With r²SCAN+rVV10, we obtain for the etch step (*Ge)SiH2F → *GeF + SiH2(g) (SiH2 leaving) on Ge(111):H (1 H per top Ge) (1.25 nm² supercell) (remark: other bonds change too; the saddle covers only part of the step) a Ge-F distance at the transition state (a bond that the reaction forms) of 2.06 Å, a scissile Si–F bond length in the transition structure of 1.79 Å and a scissile Si–Ge bond length in the transition structure of 2.96 Å.